gaseous CrOCl3, name: trichlorooxochromium
functional: r2SCAN-D4//ωB97X-D3(BJ)
remark: not checked against measurements; the double hybrid and the other functionals disagree
vertical IP: 9.76 eV
adiabatic IP: 9.61 eV
vertical detachment energy of the anion: 4.19 eV

amorphous Si3N4, surface groups: 4.3 NH2/nm² + 4.3 NH/nm², reaction N-H* + Hf(MeCp)2Me(OMe) → N-Hf(MeCp)2(OMe)* + CH4 (Hf(MeCp)2Me(OMe) = methoxo(methyl)bis(methylcyclopentadienyl)hafnium), 1.16 nm² surface unit cell
functional: r2SCAN+rVV10
remark: this method missed its lab check on barriers; its edge-sharing tetrahedra may be unusually reactive; one patch of a glass that a learned potential made; the slab has a lower form
activation barrier relative to the adsorbed state: 1.06 eV
apparent barrier (transition state vs. separated reactants): 0.02 eV

gas-phase reaction Ge(allyl)Me3 → GeMe3 + allyl
functional: PBE0-D3(BJ)
shortest Ge-C distance to the leaving ligand in the reactant: 1.976 Å
longest Ge-C contact to the leaving ligand before dissociation, in the reactant: 3.777 Å
total Wiberg-Mayer bond order to the leaving ligand: 0.88
relaxed stretching force constant of the bond being broken: 230 N/m
total Bader charge of the departing ligand in the reactant complex: -0.41 e
electronic bond dissociation energy without fragment relaxation: 334 kJ mol⁻¹

polar orthorhombic HfO2 (space group 29) with a cation-site Ce fraction of 6.25%, (001) thin film, in-plane biaxial strain +2%, one Hf30Ce2O64 quasirandom supercell, homogeneous ferroelectric switching along the polar/spacer layer-exchange path
functional: r2SCAN meta-GGA
remark: the same calculation in r2SCAN+rVV10 missed its lab check; real films switch at far lower fields
intrinsic Ec from the steepest slope of the path (forward): 21.4 MV/cm
Ec,int from the path's maximum slope, backward direction: 21.6 MV/cm

amorphous In-Zn oxide (In:Zn = 1:5), Zn atom (bonded to 4 O at 1.95 to 2.07 Å), defect-free, quenched sample 1
functional: r2SCAN meta-GGA
remark: such values missed their lab check; a learned potential made the glass
⁶⁷Zn quadrupole coupling constant (C_Q): 25.3 MHz
asymmetry parameter η of the electric field gradient tensor: 0.61

*CH2CHCHO → *CH2CHCO + *H over Rh(111)
functional: RPBE//rev-vdW-DF2
remark: not checked against measurements
ΔrE for separately adsorbed species: -0.26 eV

NiSi2 (Fm-3m), As on Si's site
functional: RPBE
remark: not checked against measurements
relaxation volume: 5.9 Å3
slope of the defect formation energy versus biaxial strain in the (001) plane (tensile positive): -29 meV/%
strain derivative of the defect formation energy under uniaxial tension along [100]: -9 meV/%

a (001) superlattice of perovskite SrTiO3 and CaZrO3, 1 and 1 cation planes in turn, stress-free, space group Pc
functional: DFT (PBEsol)
remark: not checked against measurements
softest optical mode frequency at Γ (40 atoms per cell, LO-TO splitting not included): 49 cm⁻¹
highest long-wavelength optical phonon frequency (40-atom cell, no longitudinal-transverse splitting): 795 cm⁻¹